Formula  Symmetry  System  Theory  Remark  Result
VTi2Se6  R-3, No. 148  -  r2SCAN+D3(BJ)  -  formation enthalpy -1.13 eV per atom
BeCd3S2Se2  R3m  on the lattice of BeZn3S2Se2  HSE06  -  calculated minimum vertical band gap 2.504 eV
Fe2AlSi  P4/mmm, No. 123  biaxially strained by -3.6% in the (100) plane  MACE-MPA-0 (machine-learned potential)  -  minimum optical phonon frequency ω_min at the Γ point (imaginary modes negative) 208.6 cm^-1
LuInOSe2  P4/nmm  -  MACE-MPA-0 (machine-learned potential)  -  formation enthalpy -1.81 eV per atom
CdIn2SiAsP3  Cm  -  r2SCAN+rVV10  -  atomic volume 23.8 Å³/atom
VNi2Al3  P4/mmm, No. 123  -  OFR2  -  atomic volume 12.4 Å³/atom
Mg2CdZn3Te6  P3m1, No. 156  -  mTASK  -  CBM effective mass 0.20 m_e
BiTeF  P63mc  +1% biaxial strain in the (0001) plane  PBEsol  -  calculated minimum vertical band gap 1.345 eV
CsRbZn2P2  P-3m1  -  PET-OMat-S (machine-learned potential)  -  minimum optical phonon frequency ω_min at the Γ point (imaginary modes negative) 39.12 cm^-1; average lattice thermal conductivity at 300 K 2.248 W/m-K; κ_ph(300 K) perpendicular to the c axis 2.961 W/m-K; lattice contribution to the c-axis thermal conductivity at 300 K 0.823 W/m-K; orientation-averaged phonon thermal conductivity at 300 K for isotopically pure material 2.309 W/m-K
FeAsF6  R-3  -  HSE06  not the ground state  net magnetization 0.62 μB per atom
HfGaAl2  P4/mmm, No. 123  -  PET-OMat-S (machine-learned potential)  -  C44 54.26 GPa; ν_H 0.279; polycrystalline longitudinal elastic wave velocity v_l 4.715 km s⁻¹; shear sound speed (polycrystalline) 2.611 km s⁻¹; elastic-constant Debye temperature T_D 336.1 K
Li3VSe2Te2  Cmm2, No. 35  in the Li3NbSe2Te2 lattice  PBEsol  -  minimum optical phonon frequency ω_min at the Γ point (imaginary modes negative) 27.96 cm^-1